Calculated properties

DFT-r2SCAN gives Rh3Al in P6_3/mmc, No. 194 an interband ε2 (3 eV) of 18 and an interband ε2 (5 eV) of 6.4.

DFT-r2SCAN predicts that ZrRuAl in Pnma, No. 62 has an interband ε2 (0.5 eV) of 63, an interband ε2 (0.75 eV) of 59, an interband ε2 (1 eV) of 41, an interband ε2 (1.25 eV) of 36, an interband ε2 (1.5 eV) of 31 and an interband ε2 (2 eV) of 23.

DFT-r2SCAN predicts that Tl3O4 in Fd-3m, No. 227 has an interband ε2 (3 eV) of 4.4 and an interband ε2 (5 eV) of 3.1.

DFT-r2SCAN predicts that Ir6In5B2 in P-62m, No. 189 has an interband ε2 (0.5 eV) of 63, an interband ε2 (0.75 eV) of 41, an interband ε2 (1 eV) of 37, an interband ε2 (1.25 eV) of 31, an interband ε2 (1.5 eV) of 20 and an interband ε2 (2 eV) of 16.

DFT-r2SCAN predicts that Ti5Co in Cmcm, No. 63 has an interband ε2 (0.5 eV) of 95, an interband ε2 (0.75 eV) of 62, an interband ε2 (1 eV) of 40, an interband ε2 (1.25 eV) of 36, an interband ε2 (1.5 eV) of 31 and an interband ε2 (2 eV) of 24.

DFT-r2SCAN predicts that Ti2Ni2Sn in Cmmm, No. 65 has an interband ε2 (0.5 eV) of 49, an interband ε2 (0.75 eV) of 47, an interband ε2 (1 eV) of 27, an interband ε2 (1.25 eV) of 21, an interband ε2 (1.5 eV) of 23 and an interband ε2 (2 eV) of 24.

DFT-r2SCAN gives HoTiGe in P4/nmm, No. 129 an interband ε2 (0.5 eV) of 17, an interband ε2 (0.75 eV) of 16, an interband ε2 (1 eV) of 17, an interband ε2 (1.25 eV) of 22, an interband ε2 (1.5 eV) of 18 and an interband ε2 (2 eV) of 18.

DFT-r2SCAN predicts that V4ZnAl in P4/mmm, No. 123 has an interband ε2 (3 eV) of 20 and an interband ε2 (5 eV) of 7.1.

DFT-r2SCAN gives Ti2CrIr2AgAl2 in P-4m2, No. 115 an interband ε2 (3 eV) of 17 and an interband ε2 (5 eV) of 12.

DFT-r2SCAN gives Ag3F4 in I4/mmm an interband ε2 (3 eV) of 0.60 and an interband ε2 (5 eV) of 1.3.

DFT-r2SCAN predicts that Cu6AlGe in Pmm2 has an interband ε2 (3 eV) of 10 and an interband ε2 (5 eV) of 7.4.

DFT-r2SCAN gives Zr3CuZn2 in P4/mmm an interband ε2 (3 eV) of 14 and an interband ε2 (5 eV) of 7.7.

DFT-r2SCAN gives MoIr2Pt in Ama2, No. 40 an interband ε2 (3 eV) of 37 and an interband ε2 (5 eV) of 9.7.

r²SCAN+rVV10 gives Sc6SnTe5 in C2/m, No. 12 an interband ε2 (0.5 eV) of 13, an interband ε2 (0.75 eV) of 4.5, an interband ε2 (1 eV) of 3.3, an interband ε2 (1.25 eV) of 4.5, an interband ε2 (1.5 eV) of 6.2 and an interband ε2 (2 eV) of 9.0.

DFT-r2SCAN gives Y2BiWO8 in Cmmm, No. 65 an interband ε2 (3 eV) of 1.2 and an interband ε2 (5 eV) of 6.8.

DFT-r2SCAN gives Zr3CNS in P-3m1, No. 164 an interband ε2 (3 eV) of 5.9 and an interband ε2 (5 eV) of 7.0.